amorphous In-Ga-Zn oxide (In:Ga:Zn = 2:3:1), Ga atom (with a share of the trapped electrons; neighbours O at 1.89, 1.91 and 2.01 Å; nearest metal Ga at 2.60 Å; 1.58 Å from the defect) at an O vacancy with one H 2.1 Å away (charge -1; as H on metal; the missing O was bonded to 1 In and 2 Ga; the metals nearest to the vacant site are Ga at 1.6 Å, Ga at 1.6 Å, In at 2.3 Å, Ga at 3.5 Å and Ga at 3.8 Å)
functional: r²SCAN ΔSCF
remark: not checked against measurements; a learned potential made the glass; metals trap two of the electrons, and in HSE06 such forms are almost never as stable as charge +1; without the cell's charged background, about 0.2 eV higher per unit of positive charge
Ga 2p core-level shift (CLS) from the mean Ga binding energy in the pristine film: 0.02 eV

amorphous Ga-Zn-O with Ga:Zn = 1:1, Ga atom (with a share of the trapped electrons; neighbours O at 1.91, 1.91 and 1.94 Å; nearest metal Ga at 2.49 Å; 1.78 Å from the defect) at an O vacancy holding one H (charge -1; as H on metal; the missing O was bonded to 2 Ga and 1 Zn; nearest metals Ga at 1.2 Å, Ga at 1.8 Å, Zn at 2.1 Å, Ga at 3.4 Å and Ga at 3.7 Å)
functional: LAK ΔSCF on r²SCAN geometries
remark: not checked against measurements; a learned potential made the glass; metals trap two of the electrons; without the cell's charged background, about 0.2 eV higher per unit of positive charge
Ga 2p core-level shift (CLS) from the mean Ga binding energy in the pristine film: -0.27 eV

non-crystalline In–Ga–Zn oxide with [In]:[Ga]:[Zn] = 4:1:1, Ga atom (neighbours O at 1.86, 1.88 and 1.94 Å; H at 1.55 Å; nearest metal In at 3.01 Å; 1.55 Å from the defect) at an O vacancy holding one H (charge -1; as H on metal; the missing O was bonded to 1 In and 2 Ga; nearest metals Ga at 1.6 Å, In at 1.7 Å, Ga at 2.1 Å, In at 3.5 Å and In at 3.6 Å)
functional: r²SCAN ΔSCF
remark: not checked against measurements; a learned potential made the glass; it may ionize in a larger cell; metals trap two of the electrons, and in HSE06 such forms are almost never as stable as charge +1; without the cell's charged background, about 0.2 eV higher per unit of positive charge
Ga 2p core-level shift (CLS) from the mean Ga binding energy in the pristine film: -0.06 eV

wurtzite gallium nitride (P6_3mc), Ni interstitial, charge 0, atom: Ga with 3 N at 1.87 to 2.27 Å and 1 Ni at 2.08 Å, 2.1 Å from the defect
functional: HSE06 ΔSCF on r²SCAN geometries
remark: such values missed their lab check, which had only other elements
Ga 2p core-level shift relative to the perfect crystal: 0.07 eV

a-Al2O3 on a-InGaZnO4, Ga atom (bonded to 3 O at 1.87 to 1.96 Å and 1 Zn at 2.45 Å; 1.5 Å from the defect's centre; 0.5 Å into the amorphous InGaZnO4 from the interface) at an O vacancy (charge 0; 0.2 Å into the amorphous InGaZnO4 from the interface) in a stack
functional: PBEsol ΔSCF on HSE06 geometries
remark: atoms' shifts narrowly missed their lab check; one small model of the interface
ΔBE(Ga 2p) vs. the interior mean of defect-free amorphous InGaZnO4: -0.70 eV
initial-state Ga 2p CLS vs. the mean line of the defect-free a-InGaZnO4 interior: -0.26 eV
screening contribution to the Ga 2p binding-energy shift with respect to the average inside the a-InGaZnO4 without the defect: -0.44 eV

amorphous In-Ga-O with In:Ga = 1:2, Ga atom (neighbours O at 1.86, 1.87, 1.88, 1.95 and 2.06 Å; nearest metal Ga at 3.02 Å), quenched structure 8, no defects
functional: LAK ΔSCF on r²SCAN geometries
remark: not checked against measurements; a learned potential made the glass
Ga 2p core-level shift (CLS) from the mean Ga binding energy in the pristine film: -0.25 eV

Ga2O3 with an amorphous structure, Ga atom (neighbours O at 1.83, 1.85, 1.86 and 1.88 Å; nearest metal Ga at 2.92 Å), quenched structure 5, no defects
functional: r²SCAN ΔSCF
remark: not checked against measurements; a learned potential made the glass
Ga 2p core-level shift (CLS) from the mean Ga binding energy in the pristine film: 0.38 eV

amorphous-Al2O3/β-Ga2O3(-201) stack, Ga atom (bonded to 5 O at 1.84 to 2.07 Å; 2.3 Å from the defect's centre; 6.9 Å into the β-Ga2O3 from the other interface) at an O vacancy (charge +2; 6.0 Å into the β-Ga2O3 from the interface) in a stack
functional: r²SCAN ΔSCF on HSE06 geometries
remark: atoms' shifts narrowly missed their lab check; one small model of the interface; the glass has partly ordered
Ga 2p BE shift vs. the same atom without the defect: 0.88 eV